{"formula": "ReRb2Br5Cl", "sg": "#107", "xc": "r2SCAN+rVV10", "formation energy per atom [eV per atom]": -1.3}